Simulation summary

| Crystal | Space group | Case | Theory | Remark | Result |
|---|---|---|---|---|---|
| unmodified ruthenium (0001) | - | ordered monolayer of the phosphonic acid C7H9O3P (R-PO(OH)2 → RPO3H* + ½ H2, R = benzyl) | r²SCAN+rVV10 on rev-vdW-DF2 geometries | not checked against measurements; a small difference, which magnifies errors | reaction energy per added molecule (on going from 3.17 to 3.97 per nm², negative if favourable) -3.0 eV; reaction energy per added molecule (on going from 3.97 to 4.54 per nm², negative if favourable) -1.2 eV |
| tetragonal HfSiO4 | I4_1/amd | lanthanum-for-hafnium substitution (La_Hf), charge +1, spin 1, about C1 symmetry, nucleus: Hf with 8 O at 2.04 to 2.29 Å, 2.08 Å from the atom with the most spin, mean of 2 alike | DD-PBE0 on HSE06 geometries | the defect's images may have set the spin's place | net spin on the atom (in its Voronoi cell) -0.013 electrons |
| interstitial O near the a-HfO2/a-Al2O3 interface | - | defect bonded to 1 Al and 2 Hf at q = +2 and to 2 Al and 1 Hf at q = -2, located in amorphous Al2O3 1.9 Å from interface 1 | r²SCAN | one site in one model; the defect moves or rebonds away from this site; not converged with the cell's size; its depth differs with its charge; the same calculation in HSE06 missed its lab check | transition level above valence band of amorphous HfO2 (0/-2) 1.63 eV |
| second transition state in the aqueous cleavage of the Si-H bond of SiH(OH)2-H by OH⁻ | - | 3 further explicit waters, etchant at 1 mol/L, associative path; at this point: Si-H breaks | ωB97M-V/SMD//B3LYP-D4 | - | Si-H Wiberg bond order (bond to the leaving group) 0.27; intrinsic atomic orbital charge on the central Si 1.56 e; intrinsic atomic orbital charge on the leaving H -0.42 e |
| clean InSb(110) | - | reaction H2S(g) → SH* + H* (dissociative adsorption; SH goes to the In atom and H to the Sb atom) at two bonded surface atoms (bare In and bare Sb), 1.80 nm² cell | transition-state theory on ωB97M-V//r²SCAN+rVV10 | r2SCAN+rVV10 missed its lab check on barriers | log10 of the rate of crossing the barrier in s⁻¹ (from the gas at 1 Torr, per free site, 300 °C) -2.9; log10 of the rate of crossing the barrier in s⁻¹ (from the gas at 1 Torr, per free site, 400 °C) -2.0; log10 of the rate of crossing the barrier in s⁻¹ (from the gas at 1 Torr, per free site, 500 °C) -1.4; log10 of the rate constant of crossing the barrier in s⁻¹ (from the adsorbed state, 300 °C) 2.0; log10 of the rate constant of crossing the barrier in s⁻¹ (from the adsorbed state, 400 °C) 3.6; log10 of the rate constant of crossing the barrier in s⁻¹ (from the adsorbed state, 500 °C) 4.8 |
| amorphous Ga-Zn oxide (Ga:Zn = 2:1) | - | O atom (bonded to 3 Ga; 2.49 Å from the defect) at an O vacancy with one H 2.0 Å away (charge -1; as H on metal; the missing O was bonded to 2 Ga and 2 Zn; the metals nearest to the vacant site are Ga at 1.5 Å, Zn at 1.6 Å, Ga at 2.0 Å, Zn at 2.7 Å and Zn at 2.8 Å) | r²SCAN | not checked against measurements; a learned potential made the glass; metals trap two of the electrons; without the cell's charged background, about 0.2 eV higher per unit of positive charge; with the core hole its sign may differ | initial-state O 1s binding-energy shift (relative to its element's mean in the defect-free film) -0.53 eV; initial-state O 1s binding-energy shift (relative to the same atom without the defect) -0.15 eV |
| AlN(10-10) passivated with a single NH2 on every outermost Al and a single H on every outermost N | - | etch step *Al + *NH2 + HI(g) → *Al-I + NH3(g) (HI turning NH2 into NH3), 0.93 nm² surface cell | rev-vdW-DF2//r²SCAN+rVV10 | not checked against measurements | reaction energy (from the separated reactants to the separated products) -0.60 eV; reaction energy (from the separated reactants to the separated products, at the best site found) -0.69 eV |
| Si | - | pair made of a manganese interstitial and gallium at a substitutional site (Mn_i–Ga_Si), total magnetic moment 5 μB for q = +1 and 4 μB for q = 0 | r²SCAN | such values missed their lab check | relaxation energy (charge +1, from the geometry of charge 0) 0.07 eV; Huang Rhys factor (charge +1, from the geometry of charge 0) 2.9; effective phonon energy (charge +1, along the +1/0 configuration coordinate) 23 meV; relaxation energy (charge 0, from the geometry of charge +1) 0.06 eV; Huang Rhys factor (charge 0, from the geometry of charge +1) 2.6; effective phonon energy (charge 0, along the +1/0 configuration coordinate) 23 meV |
| cubic NiSi2 | Fm-3m | cobalt-for-silicon substitution (Co_Si), chemical potentials bounded by the elemental phases or spontaneous vacancy formation, competing compounds not considered | optB86b-vdW on r²SCAN geometries | not checked against measurements | solution energy (Ni-rich, Co from bulk Co) -0.67 eV; solution energy (Si-rich, Co from bulk Co) -0.18 eV |
| β-Si3N4(0001) with 6.0 F per nm² and 6.0 NH per nm² | - | one impact of a neutral 25 eV Ar atom, normal incidence, b(H) = 0.15 Å and b(N) = 0.52 Å, with H 0.7 Å above and N 0.2 Å below the top, Ts = 0 K, taken at maximum projectile force | HSE06 on r²SCAN geometries | not checked against measurements; one trajectory, not a mean | potential energy (relative to the slab at rest and the projectile far away) 11.79 eV |
| Ge(100)-(2×1), with one OH and one H on each dimer, and every OH on the same side of the row | - | C atom (in C6H18N3Ti; bonded to 3 H and N; one of 6 alike) of the adsorbed product of the step O-H* + Ti(NMe2)4 → O-Ti(NMe2)3* + HNMe2, coverage 0.78 per nm² | r²SCAN ΔSCF on r²SCAN+rVV10 geometries | not checked against measurements; the product may have lower forms | core-level C 1s binding-energy shift (relative to C bonded to 3 H and N in gaseous Ti(NMe2)4, a mean over 8 such atoms) -0.95 eV; initial-state part of the C 1s shift (relative to C bonded to 3 H and N in gaseous Ti(NMe2)4, a mean over 8 such atoms) 0.48 eV; final-state (screening) part of the C 1s shift (relative to C bonded to 3 H and N in gaseous Ti(NMe2)4, a mean over 8 such atoms) -1.43 eV |
| non-crystalline Ga-Zn oxide of metal composition Ga:Zn = 1:5 | - | Ga atom (bonded to 4 O; 3.73 Å from the defect) at interstitial H (charge +1; as a hydroxyl; nearest metals Zn at 2.4 Å, Zn at 2.5 Å, Zn at 2.5 Å, Zn at 2.6 Å and Zn at 2.8 Å) | r²SCAN | not checked against measurements; a learned potential made the glass; includes a lasting rearrangement of the glass; without the cell's charged background, about 0.2 eV higher per unit of positive charge; with the core hole its sign may differ | initial-state Ga 1s binding-energy shift (relative to its element's mean in the defect-free film) 0.15 eV; initial-state Ga 1s binding-energy shift (relative to the same atom without the defect) -0.13 eV |
| orthorhombic ZrSi2 | Cmcm | Li_i diffusion, axis convention c < a < b | r²SCAN | not checked against measurements | migration barrier (within the (010) plane) 2.01 eV; upper bound on the migration barrier (in all three dimensions) 3.93 eV; solution energy at the highest saddle (against bulk Li) 2.85 eV |
| reaction CO* → C* + O* on Al-terminated NiAl(100) | - | - | rev-vdW-DF2 | this method missed its lab check | activation barrier from the adsorbed reactant 0.45 eV; energy of the transition state relative to the gas-phase reactant -1.38 eV |
| amorphous Al2O3 with a surface OH density of 7.2 nm⁻² | - | C atom (bonded to 3 H and C; one of 12 alike) of intact adsorbed Hf(OtBu)4, at a coverage of 0.45/nm² | r²SCAN on r²SCAN+rVV10 geometries | one small patch, and a learned potential made the glass; the surface is metastable, as it has a lower form; partly dissociated, with a bond stretched by over 18%; a bond of the surface opens | Bader charge of C (ground state) 0.02 e; Bader charge of C (with the core hole, counting its charge) -1.10 e; adsorbate's gain of Bader electrons with the core hole (which overstates the charge transfer) 0.06; range of the initial-state C 1s shifts over the like atoms (highest less lowest) 0.89 eV |
| wurtzite GaN | P63mc | O on N's site next to interstitial H, net spin 1 μB at charge +1 and 0 μB at charge 0, in a metastable form at charge +1 | HISS | one charge is never the lowest (negative U); the pair isn't bound at some charges | mass-weighted displacement ΔQ between the charge states (+1/0) 2.29 amu^½ Å; largest displacement of an atom between the charge states (+1/0) 0.40 Å |
| monoclinic HfO2(010) between TiN(001) electrodes with 7.5 more O per nm² | - | added O atom (bonded to 4 Ti at 2.01 to 2.31 Å; 0.3 Å into the electrode from the electrode's outer plane) at O on N's site (0.3 Å into the electrode from the electrode's outer plane) in a stack | r²SCAN | one small model of the interface | Bader charge of O (ground state) -1.31 e |
| Nb-doped MgZnO2 (Pmc2₁) with 3.12% of the Zn sites replaced by Nb (6.6×10²⁰ cm⁻³) | - | ordered alloy, periodic dopants in charge state q = 0, undoped lattice parameters from r2SCAN, w/o SOC | LAK on r²SCAN geometries | not checked against measurements | Fermi level above the conduction band edge (undoped host with as many electrons in jellium) 0.741 eV |
| Ga vacancy near the pseudomorphic Al0.5Ga0.5N/GaN(0001) interface | - | 1.6-Å depth in GaN relative to interface 2, (000-1) (N-polar) GaN face adjoining Al0.5Ga0.5N, bonded to 4 N atoms | r²SCAN | one site in one model; the defect moves or rebonds away from this site; a broken-symmetry spin state; the same calculation in HSE06 missed its lab check | effective correlation energy U (charge +1) 0.17 eV |
| amorphous Ni50Zr50 with one Zr atom replaced by Si | - | avg. over sites | PBEsol on r²SCAN geometries | not checked against measurements; a learned potential made the glass; some hops differ from the host atom's; only 1 site gave a value; sites were chosen for an easy hop of the host's atom | binding energy to a neighbouring Zr vacancy (positive if they attract) -0.02 eV |
| amorphous In-Ga oxide (In:Ga = 1:5) | - | defect-free, quenched sample 6 | r²SCAN ΔSCF | such values missed their lab check; a learned potential made the glass | change in the mean binding-energy difference O 1s less In 3d (relative to crystalline In2O3) 0.21 eV; change in the mean binding-energy difference O 1s less Ga 2p (relative to crystalline β-Ga2O3) -0.14 eV |
| monoclinic ZrO2 | - | pair made of interstitial oxygen and a silicon-for-zirconium substitution (O_i–Si_Zr), charge -1, spin 1/2, about C1 symmetry, nucleus: Si with 4 O at 1.63 to 1.65 Å, part of the defect, 1.63 Å from the atom with the most spin | PBEsol on HSE06 geometries | this charge is never the stable one; the isotropic part lacks core polarization | isotropic ²⁹Si hyperfine coupling a 4.79 MHz; axial ²⁹Si hyperfine coupling b (A∥ = a + 2b) -2.25 MHz |
| S_O defect near the amorphous HfO2/1L MoS2 interface | - | 1.2 Å into the amorphous HfO2 from interface 1, at a site bonded to 3 Hf, Fermi level at the VBM of monolayer MoS2, against orthorhombic S8 and O2 molecules | HISS | one site in one model; includes a wider rearrangement of the stack; not checked against measurements | formation energy (charge +5) -2.77 eV; formation energy (charge +2) 0.30 eV; formation energy (charge +1) 2.04 eV |
| bixbyite In2O3(111) ALD starting surface with 3.4 bridging hydroxyls (OH) per nm² | - | reaction O-InCl2* + H2O → O-InCl(OH)* + HCl (co-reactant's ligand exchange; following O-H* + InCl3 → O-InCl2* + HCl; the grafted In is bonded to one O and one OH of the surface), 1.78 nm² surface cell | RPBE//r²SCAN+rVV10 | r2SCAN+rVV10 missed its lab check on barriers; a higher saddle may lie on the way; the saddle may be that of another motion | activation barrier (from the adsorbed state) 1.28 eV; transition-state energy (relative to the separated reactants) 0.77 eV; reverse barrier (largest rise from a minimum to a saddle) 0.07 eV; overall barrier (largest rise from any state to a later one, desorption included) 1.33 eV |
| non-crystalline In-Zn oxide of metal composition In:Zn = 2:1 | - | O atom (bonded to 1 In and 3 Zn; 3.11 Å from the defect) at an O vacancy (charge +2; the missing O was bonded to 1 In and 3 Zn; nearest metals Zn at 1.9 Å, Zn at 2.3 Å, Zn at 2.4 Å, In at 2.5 Å and In at 3.3 Å) | LAK on r²SCAN geometries | such values missed their lab check; a learned potential made the glass | quadrupole coupling C_Q of ¹⁷O 2.76 MHz |
| SiH3CH3* → CH3* + SiH3* over CoSi(100) terminated by Co and Si, cyclopentadienyl precoverage 1.9 nm⁻² | - | surface cell area 1.56 nm² | rev-vdW-DF2 | this method missed its lab check on clean surfaces' barriers; the clean surface was searched harder than the layer; the clean surface's cell may differ in width; the clean surface's value is doubtful | energy of the transition state less that on the clean surface, both relative to the gas 0.17 eV |
| a-InGaZnO (In:Ga:Zn = 5:1:6) | - | In atom (with a share of the trapped electrons; neighbours O at 2.06, 2.13 and 2.15 Å; nearest metal In at 2.73 Å; 2.67 Å from the defect) at interstitial H (charge -1; as a hydroxyl; nearest metals Zn at 2.6 Å, In at 2.7 Å, Ga at 2.8 Å, Zn at 2.8 Å and In at 2.8 Å) | r²SCAN | a learned potential made the glass; it may ionize in a larger cell; metals trap two of the electrons, and in HSE06 such forms are almost never as stable as charge +1 | gain of s electrons in the atom's sphere (relative to the same atom without the defect) 0.09 |
| 4H-SiC(0001) passivated with one OH group per surface silicon | - | gain peak (mostly the O-H stretch of weakly hydrogen-bonded OH bonded to Mo and Si; the higher in wavenumber of 2 such) in the infrared difference spectrum (after less before, reacting groups only, field normal to the surface, 20 cm-1 line width) of the step O-H* + MoO2Cl2 → O-MoO2Cl* + HCl, cell area 1.0 nm² | r²SCAN+rVV10 | an idealized termination; the product may have lower forms | harmonic wavenumber 3604 cm-1 |
| bilayer of GaSe-type Ga2SeTe (Te-Ga-Ga-Se from the bottom) on ZrSe2 in AbC CaaC stacking | - | site order bottom to top, uppercase = anion, coherently strained layers | HSE06-D3(BJ) on r²SCAN+rVV10 geometries | not checked against measurements | electrostatic potential step (vacuum above minus below) -203.0 mV |
| clean anatase TiO2(101) | - | Cl atom (bonded to 3 F, and to O of the surface) of intact adsorbed ClF3, at a coverage of 0.86/nm² | PBEsol ΔSCF on r²SCAN+rVV10 geometries | not checked against measurements; at best metastable, as a reacted form is lower; less sure, as electrons probably drifted into a level that the hole pulls down | core-level Cl 2p3/2 binding-energy shift (relative to Cl bonded to 3 F in gaseous ClF3) -3.34 eV |
| vacuum-separated HfO2 (100) slab containing 6 cation planes and constructed from the non-centrosymmetric orthorhombic structure (space group Pca2_1) | - | c-axis polarization, NH-for-O substitution on both sides of the slab (1 per side, cell area 25 Å²) | HSE06 on r²SCAN+rVV10 geometries | not checked against measurements; the bare film is only metastable; sensitive to the arrangement of H | change in ionisation energy from the bare film (from the bulk band edge, mean of both faces) -1.12 eV |
| threefold-coordinated Si atom bonded to two O and one Si near the interface of SiO2 on Si0.75Ge0.25(110) strained to the in-plane lattice constant of Si | - | 1.4 Å into the amorphous SiO2 from interface 1, total charge 0, reaction: Si-Cl + H2O → Si-OH + HCl | HSE | one path at one site in one model; a higher saddle may be missing; not checked against measurements | forward barrier 1.03 eV; reverse barrier 1.03 eV |